Simulation summary

[PET-OMAD-S (machine-learned potential)] In₄Ga₂N₃As₃ in Cm: polycrystalline shear modulus in the Voigt-Reuss-Hill approximation = 30.08 GPa, Young's modulus (Voigt–Reuss–Hill average) = 80.64 GPa, νH = 0.340, polycrystalline P-wave velocity = 4.494 km/s, S-wave velocity of the polycrystalline material = 2.211 km/s, θD from the mean sound velocity = 274.8 K
[SevenNet-0 (machine-learned potential)] Li-Ni-Ga compound LiNiGa₂ in Fm3̄m: formation energy = -0.39 eV per atom